Simulation summary

* chlorinated monoclinic HfO2(-111), with 2.3 terminal Cl and 6.9 bridging Cl per nm², one impact of a neutral 50 eV Ar atom, incident along the normal, aimed at a point 0.1 Å from the middle of the widest gap between the top atoms, on a line that passes 0.14 Å from O 0.6 Å below the top and 1.89 Å from Hf 0.1 Å below the top, slab at 0 K, at the moment of the greatest force on the projectile: r2SCAN+rVV10 on r2SCAN geometries (remark: not checked against measurements; one trajectory, not a mean) potential energy (relative to the slab at rest and the projectile far away) 19.83 eV
* α-cristobalite SiO₂(101) bearing 4.9 Si–H bonds per nm², one impact of a neutral 25 eV Ar atom, polar angle 0°, aim 0.1 Å from highest Si, trajectory clearing H at 1.3 Å above the top by 0.68 Å and Si at the top by 0.10 Å, T_slab = 0 K, at F_max on the projectile: RPBE on r2SCAN geometries (remark: not checked against measurements; one trajectory, not a mean) potential energy (relative to the slab at rest and the projectile far away) 14.20 eV
* Si(100)-(2×1), with one F on each dimer atom, one impact of a neutral 75 eV Ar atom, incident along the normal, aimed at a point 0.1 Å from the highest atom, which is F, on a line that passes 0.11 Å from F 1.5 Å above the top and 0.60 Å from Si at the top, slab at 0 K, at the moment of the greatest force on the projectile: PBEsol on r2SCAN geometries (remark: not checked against measurements; one trajectory, not a mean) potential energy (relative to the slab at rest and the projectile far away) 30.21 eV
* β-Si₃N₄(0001), bare and reconstructed, one impact of a neutral 5 eV H atom, normal incidence, impact line 1.78 Å from a N atom 0.8 Å below the top and 0.46 Å from a Si atom 1.9 Å below the top, slab at 0 K, at peak force on the projectile: r2SCAN+rVV10 on r2SCAN geometries (remark: not checked against measurements; one trajectory, not a mean) potential energy (relative to the slab at rest and the projectile far away) 4.12 eV